methyl-functionalized amorphous SiO₂ (model of SiOCH) with 2.8 Si-CH₃/nm² and 1.4 OH/nm², triethylaluminium adsorbed, 1.45 nm² periodic slab model by rev-vdW-DF2//r2SCAN+rVV10 (remark: not checked against measurements; one patch of a glass that a learned potential made; the slab may have a lower form) → molecular adsorption energy (negative if bound) -0.96 eV
a-Si₃N₄ surface bearing 4.3 NH₂ groups and 4.3 NH groups per nm², tetraisopropoxohafnium adsorbed on a full inhibitor layer of acetic acid (bound by AcOH + NH2* → C2H3O2* + NH3; 4.3 per nm²), less one molecule per cell,, 1.16 nm² periodic slab model by rev-vdW-DF2//r2SCAN+rVV10 (remark: not checked against measurements; crowded by its periodic images; one patch of a glass that a learned potential made; the slab has a lower form) → molecular adsorption energy (negative if bound) -1.12 eV